LaGa$_{2}$SiGe (space group P3m1, No. 156) by PET-OMat-S (machine-learned potential) => mixing enthalpy with respect to P$\bar{3}$m1 LaGa$_{2}$Ge$_{2}$ and P$\bar{3}$m1 LaGa$_{2}$Si$_{2}$ -0.516 meV per atom